crystal	space group	functional	remark	result
MgLa2Y	P4mm	SevenNet-0 (machine-learned potential)	-	shear modulus (Hill average) 4.37 GPa; Young's modulus (Hill average) 12.53 GPa; elastic constant C11 34.76 GPa; elastic constant C12 29.58 GPa; elastic constant C13 29.84 GPa; elastic constant C33 35.46 GPa
MgAl2Se3S	Cm	SCAN	doubtful: it includes the strain energy of another functional's geometry	formation energy -1.2 eV per atom